Simulation summary

When Ga5AlAs6 (P3m1) (-0.8% uniaxial strain along [1-100]) is calculated with PBE+D3(BJ) (remark: doubtful: the gap is so narrow that the bands may be inverted), the directional harmonic mean hole mass ⟨1/m$_{h}$*⟩⁻¹ is 0.050 m_e.
When ScGaAl2N4 (Pm) (+1.6% biaxial strain in the (001) plane, other dimensions held) is calculated with mBJ (remark: doubtful), the directional harmonic mean hole mass ⟨1/m$_{h}$*⟩⁻¹ is 3.785 m_e.
When α-NaS (ε_[1-100] = -2%, uniaxial) is calculated with DFT-PBE, the directional harmonic mean hole mass ⟨1/m$_{h}$*⟩⁻¹ is 1.053 m_e, the strain energy is 1.419 meV per atom and the longitudinal stress in uniaxial tension (+) or compression (−) is -0.855 GPa.
When LaLuO$_{3}$ (P3m1) is calculated with DFT-PBE, the directional harmonic mean hole mass ⟨1/m$_{h}$*⟩⁻¹ is 1.188 m_e.
When Ge3Si3N8 (R-3m) is calculated with revPBE, the directional harmonic mean hole mass ⟨1/m$_{h}$*⟩⁻¹ is 0.811 m_e.
We ran DFT (LDA) on Al$_{4}$TeSe$_{2}$S (P3m1) and found that its directional harmonic mean hole mass ⟨1/m$_{h}$*⟩⁻¹ is 0.303 m_e.
We ran DFT-PBEsol on InSc4N5 (R-3m) and found that its directional harmonic mean hole mass ⟨1/m$_{h}$*⟩⁻¹ is 0.394 m_e.
When La4N2S3 (Pnnm) is calculated with DFT-PBE, the directional harmonic mean hole mass ⟨1/m$_{h}$*⟩⁻¹ is 1.283 m_e.